Simulation summary

lithium aluminum disulfide (P3m1), (112̄0)-oriented surface, 11.3 Å thin film / HSE06@PBE / theoretical smallest valence-to-conduction band gap at the same k-point: 3.533 eV
GaIn₂As₃ (P3m1), (112̄0)-oriented surface, 8.4 Å thin film / HSEsol / theoretical smallest valence-to-conduction band gap at the same k-point: 1.596 eV